Simulation summary

Al₃MnRh₂ [P4/mmm] / DFT-r2SCAN / density of states at the Fermi level 0.24 per eV per atom
In₉Mg₁₁Pd₄ [Cmmm] / DFT-r2SCAN / density of states at the Fermi level 0.29 per eV per atom
B₄PuZr [P6/mmm] / DFT-r2SCAN / density of states at the Fermi level 0.30 per eV per atom
BiC₄Y₈ [C2/m] / DFT-r2SCAN / density of states at the Fermi level 0.42 per eV per atom
Al₃CoZr₂ [P6₃/mmc] / DFT-r2SCAN / density of states at the Fermi level 0.41 per eV per atom
CuTe₃Y₄ [Cmmm] / r²SCAN+rVV10 / density of states at the Fermi level 0.71 per eV per atom
Al₃CuHf₃Ni₂ [P6̄2m] / DFT-r2SCAN / density of states at the Fermi level 0.37 per eV per atom
Al₄IrPd₃ [P4/mmm] / DFT-r2SCAN / density of states at the Fermi level 0.28 per eV per atom
Zr2RhGa8 [P4/mmm] / DFT-r2SCAN / density of states at the Fermi level 0.34 per eV per atom
AlAu₂Ca₈ [C2/m] / DFT-r2SCAN / density of states at the Fermi level 0.58 per eV per atom
RhScYZn [F4̄3m] / DFT-r2SCAN / density of states at the Fermi level 0.59 per eV per atom
Ag₂Au₄Ba [I4/mmm] / DFT-r2SCAN / density of states at the Fermi level 0.35 per eV per atom